Crystal & Symmetry & Theory & V/N [Å³ per atom] \\
\hline
ordered Sn0.5Ge0.5O2 & Pmn21 & rigid-ion Morse (force field) & 10.6 \\